DFT results

Sr2Os2O7 [Fd-3m] by r2SCAN meta-GGA → net magnetic moment μ 0.0 μB/atom
Tl4GeTe4 [P-421c] by r2SCAN+rVV10 → net magnetic moment μ 0.0 μB/atom
LuCu3ZnS4 [Pmc21] by r2SCAN meta-GGA → net magnetic moment μ 0.0 μB/atom
TiNbCo2 [Fm-3m] by r2SCAN meta-GGA → net magnetic moment μ 0.7 μB/atom
AlSI [P2/c] by r2SCAN meta-GGA → net magnetic moment μ 0.0 μB/atom
WP [P-6m2] by GGA-PBE → net magnetic moment μ 0.0 μB/atom
Sr2FeSiO6 [Fm-3m] by r2SCAN+U → net magnetic moment μ 0.4 μB/atom
LiIr2B2 [I4/mmm] by r2SCAN meta-GGA → net magnetic moment μ 0.0 μB/atom
Na6O(SO3)(SO4) [R3m] by r2SCAN meta-GGA → net magnetic moment μ 0.0 μB/atom
Li3ScCuGa3 [R3m] by r2SCAN meta-GGA → net magnetic moment μ 0.0 μB/atom
CrBO3 [Pnma] by GGA-PBE → net magnetic moment μ 0.0 μB/atom
Rb3FeO2 [P42/mnm] by r2SCAN meta-GGA → net magnetic moment μ 0.0 μB/atom
SnGe4Te5 [R3m] by GGA-PBE → net magnetic moment μ 0.0 μB/atom
Mn2FeO5(OH) [P21] by r2SCAN+U → net magnetic moment μ 0.0 μB/atom
NaCrON [Pna21] by r2SCAN meta-GGA → net magnetic moment μ 0.5 μB/atom
UNiSi2 [Cmcm] by r2SCAN meta-GGA → net magnetic moment μ 0.0 μB/atom [experiment: saturation moment per atom = 0.28 μB (CeNiSi2 type)]
Mn2Fe2PtZn [P4/nmm] by r2SCAN meta-GGA → net magnetic moment μ 0.0 μB/atom
BrCl [P2] by r2SCAN+rVV10 → net magnetic moment μ 0.0 μB/atom
Ce3Si2B12 [Cmmm] by r2SCAN meta-GGA → net magnetic moment μ 0.0 μB/atom
Sc4B5C11 [Pm] by GGA-PBE → net magnetic moment μ 0.0 μB/atom
TiMnPd2 [I4/mmm] by r2SCAN meta-GGA → net magnetic moment μ 0.0 μB/atom
Ca2FeN2 [I4/mmm] by r2SCAN meta-GGA → net magnetic moment μ 0.0 μB/atom
Rb2SrS4 [I-42d] by r2SCAN meta-GGA → net magnetic moment μ 0.0 μB/atom
NbRhIr2 [P4/mmm] by r2SCAN meta-GGA → net magnetic moment μ 0.0 μB/atom